First-principles data

Crystal; Space group; System; Theory; Result
rhombohedral Sr3CdIrO6; R-3c; 193Ir Mössbauer resonance; r2SCAN; Ir isomer shift relative to Ir metal -0.85 mm/s
monoclinic Sr6IrAu3; P21/c; 193Ir Mössbauer resonance; r2SCAN; Ir isomer shift relative to Ir metal 2.88 mm/s
Ba2IrPdZn6; Fm-3m; 193Ir Mössbauer spectrum; r2SCAN; "Ir isomer shift relative to Ir metal 0.50 mm/s; quadrupole splitting (QS) at the Ir site 0.00 mm/s"
RhIrZnSn; F-43m; 193Ir Mössbauer spectrum; r2SCAN; "Ir isomer shift relative to Ir metal -1.31 mm/s; quadrupole splitting (QS) at the Ir site 0.00 mm/s"
tetragonal Ta2Nb5Ir; I4/mmm; 193Ir Mössbauer resonance; r2SCAN; Ir isomer shift relative to Ir metal 1.44 mm/s
cubic MgTaNiIr; F-43m; 193Ir Mössbauer resonance; r2SCAN; Ir isomer shift relative to Ir metal 1.81 mm/s
BaIrO3; P63mc; 193Ir Mössbauer spectrum; r2SCAN; Ir isomer shift relative to Ir metal -0.84 mm/s
tetragonal FeRhIr2; P4/mmm; 193Ir Mössbauer resonance; r2SCAN; Ir isomer shift relative to Ir metal 0.56 mm/s
IrSnP; P21/c; 193Ir Mössbauer spectrum; r2SCAN; Ir isomer shift relative to Ir metal 0.21 mm/s
monoclinic Y2IrSi2; C2/m; 193Ir Mössbauer resonance; r2SCAN; Ir isomer shift relative to Ir metal 0.08 mm/s
Ir3AuBi8; R-3; 193Ir Mössbauer spectrum; r2SCAN+rVV10; Ir isomer shift relative to Ir metal -0.54 mm/s
orthorhombic Zr2RhIr; Cmcm; 193Ir Mössbauer resonance; r2SCAN; Ir isomer shift relative to Ir metal 2.45 mm/s
orthorhombic ZrIrIn2; Cmcm; 193Ir Mössbauer resonance; r2SCAN; Ir isomer shift relative to Ir metal 0.68 mm/s
cubic Ti2NbIr; Fm-3m; 193Ir Mössbauer resonance; r2SCAN; "Ir isomer shift relative to Ir metal 1.65 mm/s; quadrupole splitting (QS) at the Ir site 0.00 mm/s"
tetragonal CrIrAl5; P4/mmm; 193Ir Mössbauer resonance; r2SCAN; Ir isomer shift relative to Ir metal 0.77 mm/s
orthorhombic V2IrSi; Immm; 193Ir Mössbauer resonance; r2SCAN; Ir isomer shift relative to Ir metal 0.49 mm/s
tetragonal BaRuIrP2; I-4m2; 193Ir Mössbauer resonance; r2SCAN; Ir isomer shift relative to Ir metal -0.28 mm/s
orthorhombic Hf3Co2Ir; Cmmm; 193Ir Mössbauer resonance; r2SCAN; Ir isomer shift relative to Ir metal 1.82 mm/s
orthorhombic Li3IrH6; Pnma; 193Ir Mössbauer resonance; r2SCAN; Ir isomer shift relative to Ir metal 0.35 mm/s
orthorhombic Y3IrSi2; Pnma; 193Ir Mössbauer resonance; r2SCAN; Ir isomer shift relative to Ir metal 1.31 mm/s
Ti5IrZn2; I4/mmm; 193Ir Mössbauer spectrum; r2SCAN; Ir isomer shift relative to Ir metal 1.90 mm/s
orthorhombic W2RhIr; Pmmm; 193Ir Mössbauer resonance; r2SCAN; Ir isomer shift relative to Ir metal 0.90 mm/s
orthorhombic Ca4IrZn3; Pmm2; 193Ir Mössbauer resonance; r2SCAN; Ir isomer shift relative to Ir metal 1.69 mm/s
tetragonal Fe3IrPt2; P4/mmm; 193Ir Mössbauer resonance; r2SCAN; Ir isomer shift relative to Ir metal 0.62 mm/s
monoclinic La8IrAg2; C2/m; 193Ir Mössbauer resonance; r2SCAN; Ir isomer shift relative to Ir metal 2.98 mm/s
LaTiIr2Zn; I-4m2; 193Ir Mössbauer spectrum; r2SCAN; Ir isomer shift relative to Ir metal 2.18 mm/s
tetragonal LaIrAuSn2; P4/nmm; 193Ir Mössbauer resonance; r2SCAN; Ir isomer shift relative to Ir metal 0.10 mm/s
tetragonal Y2IrCu3Ga4; P-4m2; 193Ir Mössbauer resonance; r2SCAN; Ir isomer shift relative to Ir metal 0.25 mm/s
Y3IrSn2; Pnma; 193Ir Mössbauer spectrum; r2SCAN; Ir isomer shift relative to Ir metal 0.92 mm/s
cubic NaYbIrH6; F-43m; 193Ir Mössbauer resonance; r2SCAN; "Ir isomer shift relative to Ir metal 0.50 mm/s; quadrupole splitting (QS) at the Ir site 0.00 mm/s"
monoclinic FeIr2Cu; C2/m; 193Ir Mössbauer resonance; r2SCAN; Ir isomer shift relative to Ir metal 0.43 mm/s
cubic Sc2Ir6P; Fm-3m; 193Ir Mössbauer resonance; r2SCAN; Ir isomer shift relative to Ir metal 0.00 mm/s